Calculations on a TbNiSb(100)/AgCl(100) stack with r2SCAN+rVV10 with HSE06 band edges (remark: 4f levels left out) yield a VBO (film − the substrate) of 0.721 eV and a CBO (film − the substrate) of -1.19 eV.
With HSE06+SOC, we obtain for InAs/In0.25Al0.25Ga0.5As on InP(001) a CBO (second layer − the first layer) of 0.527 eV, a VBO (first layer − the second layer) of 0.199 eV, a calculated band gap of the first layer of 0.319 eV and a calculated band gap of the second layer of 1.04 eV.